DFT-r2SCAN gives kappa-W₄Hf₉S a DOS at EF of 0.74 per eV per atom.
DFT-r2SCAN predicts that Zn₁₁NiY (C2/m, no. 12) has a DOS at EF of 0.37 per eV per atom.
DFT-r2SCAN predicts that Au₅Mg₆ (Immm, no. 71) has a DOS at EF of 0.30 per eV per atom.
DFT-r2SCAN predicts that WPtCsO₆ (Imma, no. 74) has a DOS at EF of 0.31 per eV per atom.
DFT-r2SCAN predicts that ScZrNi4In2 (P-6m2) has a DOS at EF of 0.75 per eV per atom.
DFT-r2SCAN gives W₂CaB₆ (Immm, no. 71) a DOS at EF of 0.29 per eV per atom.
DFT-r2SCAN gives RuCo₂Zr₃ (P4/mmm, no. 123) a DOS at EF of 0.46 per eV per atom.
DFT-r2SCAN predicts that Cu₄Pd₅V (Pmma, no. 51) has a DOS at EF of 0.45 per eV per atom.